First-principles data

DFT-LDA run on Ir2In2B [C2/m] finished: density of states within about 0.4 eV of the Fermi energy = 0.326 states/eV per atom
HSE run on Ti2NbTa3N6 [R3], on the lattice of Ti2NbMo3N6 finished: density of states within about 0.4 eV of the Fermi energy = 0.276 states/eV per atom
r²SCAN run on Nb8TaW3 [C2/m] finished: density of states within about 0.4 eV of the Fermi energy = 1.051 states/eV per atom, Hill-averaged shear modulus G_H = 35.09 GPa, Hill Young's modulus E_H = 99.56 GPa, highest phonon frequency at q = 0 for the cell used in the calculation = 229.1 cm⁻¹, ΔH_mix relative to Nb2W (I4/mmm) and Nb2Ta (I4/mmm) = 5.553 meV/atom, ν_H = 0.419
GGA-PBEsol run on Pd3O4 [Cmmm] finished: density of states within about 0.4 eV of the Fermi energy = 0.456 states/eV per atom, highest phonon frequency at q = 0 for the cell used in the calculation = 547.2 cm⁻¹
DFT-LDA run on W3Ta8Mo [Immm], at 8 GPa finished: density of states within about 0.4 eV of the Fermi energy = 0.920 states/eV per atom
HSE run on Ag2CuSnS4 [Fmm2] finished: density of states within about 0.4 eV of the Fermi energy = 0.471 states/eV per atom, Hill-averaged shear modulus G_H = 16.68 GPa, Hill Young's modulus E_H = 45.83 GPa, highest phonon frequency at q = 0 for the cell used in the calculation = 329.2 cm⁻¹, ν_H = 0.374, v_L (polycrystal) = 4.115 km/s
r²SCAN run on LaMn2Ga2C [P4/mmm] finished: density of states within about 0.4 eV of the Fermi energy = 0.424 states/eV per atom, spin polarization near E_F = 29.59 %, highest phonon frequency at q = 0 for the cell used in the calculation = 502.5 cm⁻¹, highest spin moment of any atom = 2.960 μ_B
optB88-vdW run on TiZn [Cmmm] finished: density of states within about 0.4 eV of the Fermi energy = 0.779 states/eV per atom
GGA-PBEsol run on B2 RuHf [Pm-3m] finished: density of states within about 0.4 eV of the Fermi energy = 0.278 states/eV per atom, Hill-averaged shear modulus G_H = 106.2 GPa, Hill Young's modulus E_H = 273.8 GPa, elastic constant C11 = 408.9 GPa, elastic constant C12 = 119.5 GPa, elastic constant C44 = 86.25 GPa
HISS run on HfNbPd [P4/nmm] finished: density of states within about 0.4 eV of the Fermi energy = 0.620 states/eV per atom
GGA-PBEsol run on Ca3In6BiSb2 [C2/m] finished: density of states within about 0.4 eV of the Fermi energy = 0.434 states/eV per atom, ΔH_mix relative to CaIn2Bi (P4/mmm) and CaIn2Sb (P4/mmm) = 0.566 meV/atom
HSE run on Hf3Ta2NbC6 [P-3m1] finished: density of states within about 0.4 eV of the Fermi energy = 0.233 states/eV per atom
r²SCAN run on Sn7Ge3PbSi [P3m1] finished: density of states within about 0.4 eV of the Fermi energy = 0.073 states/eV per atom
HSE run on TiGaSb [P4/nmm] finished: density of states within about 0.4 eV of the Fermi energy = 0.629 states/eV per atom
SG4 run on ordered Zr2Ge0.5Si0.5 [I422] finished: density of states within about 0.4 eV of the Fermi energy = 0.585 states/eV per atom
vdW-DF3-opt2 run on BaAu [P6_3/mmc] finished: density of states within about 0.4 eV of the Fermi energy = 0.755 states/eV per atom
r²SCAN+SOC run on V6CN5 [Amm2], same cell size and shape as Ta6CN5 finished: density of states within about 0.4 eV of the Fermi energy = 0.314 states/eV per atom
HSE12 run on Mg2NbO3 [C2/m], on the lattice of Mg2VO3 (remark: doubtful: a missing or small moment may come from starting with too little spin, or none) finished: density of states within about 0.4 eV of the Fermi energy = 0.132 states/eV per atom
rev-vdW-DF2 run on Mn2Fe2N [P4/mmm] finished: density of states within about 0.4 eV of the Fermi energy = 1.149 states/eV per atom, spin polarization near E_F = -18.00 %, highest spin moment of any atom = 2.961 μ_B
GGA-PBEsol run on MoAuSe4 [P2/m] finished: density of states within about 0.4 eV of the Fermi energy = 0.481 states/eV per atom, Hill-averaged shear modulus G_H = 24.84 GPa, Hill Young's modulus E_H = 60.79 GPa, highest phonon frequency at q = 0 for the cell used in the calculation = 269.4 cm⁻¹, ν_H = 0.223, v_L (polycrystal) = 3.026 km/s
GGA-PBEsol run on Hf2Nb7 [C2/m] finished: density of states within about 0.4 eV of the Fermi energy = 1.367 states/eV per atom, Hill-averaged shear modulus G_H = 37.27 GPa, Hill Young's modulus E_H = 103.8 GPa, highest phonon frequency at q = 0 for the cell used in the calculation = 189.2 cm⁻¹, ν_H = 0.392, v_L (polycrystal) = 4.545 km/s
vdW-DF-cx run on ordered TiW0.5Mo0.5SSe3 [Pmm2], (010) biaxial strain, ε = -2% finished: density of states within about 0.4 eV of the Fermi energy = 0.563 states/eV per atom
r²SCAN+rVV10 run on Nb2Mo2Se5Te3 [P3m1] finished: density of states within about 0.4 eV of the Fermi energy = 0.265 states/eV per atom, spin polarization near E_F = -15.16 %, highest spin moment of any atom = 0.555 μ_B
r²SCAN run on CaMn2NP [Cmcm] finished: density of states within about 0.4 eV of the Fermi energy = 0.578 states/eV per atom, spin polarization near E_F = 22.43 %, highest spin moment of any atom = 2.476 μ_B